DFT results

crystal & system & functional & shortest bond length Ti-O [Å] & longest bond length Ti-O [Å] & bond length Ti-S (to the adsorbate) [Å] \\
\hline
clean anatase-TiO₂(101) slab & surface Ti atom (bonded to 5 O, and to S of the adsorbate; 0.7 Å below the adsorbate-free surface's top heavy atom) beside intact adsorbed H2S, coverage 0.86 per nm² & r2SCAN+rVV10 & 1.83 & 2.05 & 2.79 \\